Calculated properties

crystal	symmetry	method	field gradient Vzz (Al) [×10²¹ V/m²]	field gradient's asymmetry (Al)	quadrupole coupling size (Al) [MHz]	highest NQR line (Al) [MHz]
V8W3Al	R3m	DFT (r2SCAN)	0.17	0.00	0.598	0.179